Within PBE, B4AsN3 (space group P-43m) is found to have a hole mass (harmonic mean over directions) of 0.395 m_e and an energy of mixing from BN and BAs in the F-43m structure of 665.7 meV/atom.
Experiment gives Al4Ba (I4/mmm) a density of 3.54 g/cm³ (X-ray density). Within PBEsol, Al$_{4}$Ba (space group #69) is found to have a lattice constant c of 11.27 Å, a density of 3.551 g/cm³, a mean distance to the nearest neighbour of 2.835 Å and a mean distance from Ba to its 16 nearest neighbours of 3.533 Å.